{"formula": "ordered MoSe0.5Te1.5", "sg": "P2/m", "case": "2D form, 1L", "xc": "DFT-r2SCAN", "remark": "doubtful", "electron affinity (EA) [eV]": 3.72}
{"formula": "RbCl2 (100) surface", "sg": "I4/mmm", "case": "4.5 Å slab", "xc": "DFT-HSE06", "electron affinity (EA) [eV]": 3.05}
{"formula": "ordered SnS1.5Se0.5", "sg": "C2/m", "case": "2D form, 2-layer", "xc": "DFT (LDA)", "electron affinity (EA) [eV]": 5.35}
{"formula": "Al4PAs2Sb (100) surface", "sg": "I-42m", "case": "8.6 Å slab", "xc": "DFT-HSE06", "electron affinity (EA) [eV]": 4.62}
{"formula": "CuLa3O6", "case": "(110)-oriented film, thickness: approx. 10 Å, indexing: ordered cell", "xc": "WC", "electron affinity (EA) [eV]": 4.39}
{"formula": "In4Se3S", "sg": "Pm", "case": "sheet, 1 layer", "xc": "rVV10", "remark": "doubtful", "electron affinity (EA) [eV]": 4.85}
{"formula": "fluorite-type RaF2 (111) surface", "case": "11.0 Å slab", "xc": "DFT-HSE06", "electron affinity (EA) [eV]": 0.98}
{"formula": "ordered HfS0.5Se1.5", "sg": "P2/m", "case": "2D form, 2-layer", "xc": "DFT-r2SCAN", "electron affinity (EA) [eV]": 5.07}
{"formula": "ScNaS2 (11-20) surface", "sg": "R-3m", "case": "7.4 Å slab", "xc": "DFT-HSE06", "electron affinity (EA) [eV]": 2.65}
{"formula": "TlSbTeO6 (11-20) surface", "sg": "P312", "case": "7.9 Å slab", "xc": "HISS", "electron affinity (EA) [eV]": 4.37}
{"formula": "PtLi2F6 (100) surface", "sg": "P4_2/mnm", "case": "4.6 Å slab", "xc": "DFT-PBEsol", "electron affinity (EA) [eV]": 6.98}
{"formula": "SnAg2BeS4 (100) surface", "sg": "I-42m", "case": "5.2 Å slab", "xc": "DFT-HSE06", "electron affinity (EA) [eV]": 4.43}
{"formula": "AuKCl2 (100) surface", "sg": "C2/m", "case": "12.2 Å slab", "xc": "DFT-PBEsol", "electron affinity (EA) [eV]": 2.71}
{"formula": "SnMgNa2Se4 (100) surface", "sg": "I-4", "case": "10.3 Å slab", "xc": "mTASK", "electron affinity (EA) [eV]": 3.44}
{"formula": "Al2GaIn3N6 (100) surface", "sg": "C2", "case": "14.9 Å slab", "xc": "MS0", "electron affinity (EA) [eV]": 4.19}
{"formula": "In3GaP4", "sg": "I-42m", "case": "(100) surface, 14.4 Å film", "xc": "r2SCAN+D3(BJ)-ATM", "electron affinity (EA) [eV]": 4.09}
{"formula": "NiNaO6I (11-20) surface", "sg": "P312", "case": "9.9 Å slab", "xc": "DFT-HSE06", "electron affinity (EA) [eV]": 5.99}
{"formula": "MoWSeTe3", "case": "2D form", "xc": "DFT-PBEsol", "remark": "doubtful", "electron affinity (EA) [eV]": 3.87}
{"formula": "ZnCd2Se3", "case": "(110)-oriented film, film thickness ca. 8 Å, Miller–Bravais indices {21-30} in the hexagonal parent, Te substitution at the outermost Se positions", "xc": "vdW-DF2", "electron affinity (EA) [eV]": 4.45}
{"formula": "Ge4SSe2Te", "sg": "Pm", "case": "2D form, 2-layer", "xc": "DFT-HSE06", "remark": "doubtful", "electron affinity (EA) [eV]": 3.29}
{"formula": "In2MnNiO6", "sg": "P21/c", "case": "(010) surface, 10.6 Å film", "xc": "DFT-r2SCAN", "electron affinity (EA) [eV]": 4.92}
{"formula": "CaHI", "case": "Sr incorporated on the Ca sublattice in a sheet, 12.5% Sr substitution", "xc": "HSE12", "electron affinity (EA) [eV]": 2.24}
{"formula": "MgZn3O4", "sg": "C2/m", "case": "(001) surface, 11.1 Å film", "xc": "HSEsol", "electron affinity (EA) [eV]": 3.66}
{"formula": "Sn3S4Se2", "sg": "C2/m", "case": "sheet, 2 layers", "xc": "HSE06@PBE", "electron affinity (EA) [eV]": 4.99}